InGaZnO4 in the amorphous state, In atom (bonded to 6 O; 2.61 Å from the defect) at interstitial H (charge +1; as a hydroxyl; nearest metals Ga at 2.4 Å, Ga at 2.5 Å, In at 2.5 Å, In at 2.6 Å and Zn at 3.3 Å) by r2SCAN (remark: such values missed their lab check, which had only other elements; a learned potential made the glass) -> quadrupole coupling constant C_Q of ¹¹⁵In -83 MHz, EFG tensor asymmetry 0.70